DFT results

amorphous Ga₂O₃, O atom (bonded to 3 Ga; 3.35 Å from the defect) at an O vacancy (charge 0; the missing O was bonded to 3 Ga; nearest metals Ga at 1.4 Å, Ga at 1.5 Å, Ga at 2.8 Å, Ga at 3.2 Å and Ga at 3.3 Å) / DFT (r2SCAN) (remark: not checked against measurements; a learned potential made the glass; with the core hole its sign may differ) / initial-state O 1s core-level shift (CLS) from the mean O binding energy in the defect-free film 0.51 eV / initial-state O 1s core-level shift (CLS) from the same atom's binding energy in the pristine structure 0.01 eV
InGaZnO₄ in a low-density amorphous state at 5.24 g/cm³, O atom (bonded to 2 Ga and 1 Zn; 2.86 Å from the defect) at an O vacancy with one H 2.6 Å away (charge -1; as H on metal; the missing O was bonded to 2 In and 2 Zn; the metals nearest to the vacant site are In at 1.6 Å, In at 2.0 Å, Zn at 2.2 Å, Zn at 2.3 Å and Ga at 3.4 Å) / DFT (r2SCAN) (remark: not checked against measurements; a learned potential made the glass; metals trap two of the electrons, and in HSE06 such forms are almost never as stable as charge +1; without the cell's charged background, about 0.2 eV higher per unit of positive charge; with the core hole its sign may differ) / initial-state O 1s core-level shift (CLS) from the mean O binding energy in the defect-free film -0.38 eV / initial-state O 1s core-level shift (CLS) from the same atom's binding energy in the pristine structure 0.23 eV
non-crystalline In-Zn oxide of metal composition In:Zn = 1:2, O atom (bonded to 2 In and 2 Zn; 3.79 Å from the defect) at interstitial H (charge +1; as a hydroxyl; nearest metals Zn at 2.2 Å, Zn at 2.5 Å, In at 2.6 Å, In at 2.6 Å and In at 2.8 Å) / DFT (r2SCAN) (remark: not checked against measurements; a learned potential made the glass; without the cell's charged background, about 0.2 eV higher per unit of positive charge; with the core hole its sign may differ) / initial-state O 1s core-level shift (CLS) from the mean O binding energy in the defect-free film -0.08 eV / initial-state O 1s core-level shift (CLS) from the same atom's binding energy in the pristine structure 0.20 eV